RuIn3 intermetallic in #136, +1.2% (110) biaxial strain
functional: r2SCAN
remark: without LO-TO splitting
highest Γ-point phonon frequency: 250 cm-1

barium strontium indium carbide Ba2SrInC in #123
functional: MS2
remark: doubtful: it includes the strain energy of another functional's geometry
enthalpy of formation: 0.2 eV atom⁻¹

Ba2IrO4 in I4/mmm, -1.5% uniaxial strain along [110], other dimensions held
functional: r2SCAN
average nearest-neighbour interatomic distance: 2.206 angstrom
shortest Ba nearest-neighbour distance: 2.673 angstrom
longest Ba–X distance (X = first-shell neighbor): 2.838 angstrom

LiZnP in P63mc
functional: PET-OMAD-S (machine-learned potential)
GH: 43.59 GPa
modulus of elasticity (Hill average): 107.9 GPa
C11: 136.1 GPa
C12: 64.26 GPa
C13: 23.22 GPa
C33: 129.7 GPa